First-principles data

[SevenNet-0 (machine-learned potential)] Mg4AuAg2 (space group No. 166): bulk modulus = 54 GPa
[PET-OMAD-S (machine-learned potential)] In5As2Sb3 (space group No. 119): bulk modulus = 46 GPa
[LDA] InZr6Al (space group No. 123): density of states within about 0.2 eV of the Fermi level = 0.755 states/eV per atom
[PBEsol] BaLaPd2Sb2 (space group No. 164) (remark: without LO-TO splitting): top optical phonon = 191 cm-1
[MACE-MPA-0 (machine-learned potential)] scandium orthoniobate (space group No. 36) (remark: without LO-TO splitting): top optical phonon = 929 cm-1
[r2SCAN] W2CoCu (space group No. 25): energy of formation = 0.30 eV/atom
[r2SCAN] KTaP2 (space group No. 122): energy of formation = -0.42 eV/atom
[HSE06] CaAg (space group No. 63): theoretical band gap = 0.00 eV
[HSEsol] Ta3V2 (space group No. 139): lowest optical phonon at the zone centre (negative if imaginary) = 52.89 cm⁻¹
[optB88-vdW] TiTeH2 (space group No. 166): density of states within about 0.2 eV of the Fermi level = 0.201 states/eV per atom
[PBEsol] MgHg2ZnTeS3 (space group No. 8): theoretical band gap = 0.52 eV
[LDA] Ni3In2Ge (space group P6/mmm): energy of formation = -0.23 eV/atom